PBEsol predicts that ThO₂ [Fm3̄m, no. 225] has a frequency of the lowest Γ-point optical mode (negative values denote imaginary frequencies) of 280.5 cm^-1.
revPBE gives K2LiBiCl6 [P4/mmm] an average electron effective mass of 0.21 m₀.
PBE+D3 gives a nanosheet of ordered In₀.₇₅Ga₀.₂₅S a calculated band gap of 2.09 eV.
AM05 gives NaNbS2 [P63/mmc] (-3.6% biaxial strain in the (10-10) plane, other dimensions held) a calculated minimum vertical band gap of 1.493 eV.
rVV10 gives AlB2As3 [Amm2] an E_form of 0.38 eV/atom.
GFN1-xTB (tight binding) gives ordered InP₀.₅As₀.₅ [P4̄m2, no. 115] an atomic volume of 27.2 Å3/atom.
PBE+D3(BJ) gives LuAgPF [R3m, no. 160] (at 4 GPa) an a of 4.065 angstrom, a c-axis length of 13.21 angstrom, a density of 8.772 g/cm³, an avg. NN distance rNN of 2.414 angstrom, a distance from fluorine to the closest atom in its first coordination shell of 2.398 angstrom and a longest F–X distance (X = first-shell neighbor) of 2.398 angstrom.
GFN1-xTB (tight binding) predicts that RuNi₃Si₄ [Pm, no. 6] (remark: without LO-TO splitting) has a highest phonon wavenumber at q = 0 (without LO–TO splitting) of 354 cm^-1.
GLLB-SC predicts that Ge₂As₂Te₅ [P3̄m1, no. 164] (uniaxially strained by +3% along [112̄0], zero transverse strain) has an average electron effective mass of 0.10 m₀.
r²SCAN predicts that Ti2NbN3 [Immm] (+2.25% biaxial strain in the (001) plane) has an a of 3.097 angstrom, a b of 4.400 angstrom, a c-axis length of 9.015 angstrom, a density of 6.236 g/cm³, an avg. NN distance rNN of 2.139 angstrom and a distance from niobium to the closest atom in its first coordination shell of 2.200 angstrom.
r²SCAN gives SrZrO3 [Pm-3m] (at 5 GPa) a frequency of the lowest Γ-point optical mode (negative values denote imaginary frequencies) of -53.52 cm^-1.
PBE predicts that In₂AlBZrO₆ [R3m, no. 160] (fixed Ag₂AlBZrO₆ cell) has a calculated minimum vertical band gap of 1.874 eV.
PBEsol predicts that ordered Ga₀.₂Al₀.₈Sb [Imm2, no. 44] (remark: doubtful) has a static dielectric constant ε0 of 14.4.
PBE predicts that Li₆CdIn₅ [P3m1, no. 156] (remark: doubtful) has an electronic DOS in a window of about ±0.4 eV centered on the Fermi energy of 0.147 states/eV per atom.
PET-MAD-S 1.6 (machine-learned potential) gives ordered W₀.₅Mo₀.₅O₃ [P2₁, no. 4] (-3% equibiaxial strain in (001)) an atomic volume of 13.7 Å3/atom.
PBEsol gives MgH₄O₂Cl₂ [C2/m, no. 12] (strained +3.38% in shear between [001] and [010]) a calculated minimum vertical band gap of 5.306 eV.
PBE gives a sheet of NiO (-1% biaxial strain in its plane) an avg. NN distance rNN of 1.896 angstrom, a thickness excluding van der Waals radii of 0.000 angstrom, a distance from oxygen to the closest atom in its first coordination shell of 1.896 angstrom and a longest O–X distance (X = first-shell neighbor) of 1.896 angstrom.
HSE06@PBE gives HfSnSi2O8 [Pm] a calculated minimum vertical band gap of 4.283 eV.
PBE+U gives RbLiMnO₂ [C2/m, no. 12] an E_form of -1.84 eV/atom.
As measured, ZnO (P63mc) has a static permittivity of 9 (300 K, bulk material). LDA predicts that BCT-ZnO (remark: doubtful) has a static dielectric constant ε0 of 9.3.
LDA gives CoNi₃GeSi₃ [Pm, no. 6] an E_form of -0.57 eV/atom.
PBEsol gives NbMo₃C₂N₂ [P3m1, no. 156] (uniaxially strained by +0.8% along [112̄0]) an a of 2.891 angstrom, a c-axis length of 11.34 angstrom, a density of 8.708 g/cm³, an avg. NN distance rNN of 2.169 angstrom, a distance from carbon to the closest atom in its first coordination shell of 2.146 angstrom and a longest C–X distance (X = first-shell neighbor) of 2.238 angstrom.
MACE-MPA-0 (machine-learned potential) gives Pt5NiGe3Si [Amm2] (-1% uniaxial strain along [100]) an atomic volume of 15.6 Å3/atom.
PET-OMat-S (machine-learned potential) predicts that CsGaRe2O6 [P4/mmm] (-1% biaxial strain in the (001) plane) has an atomic volume of 13.5 Å3/atom.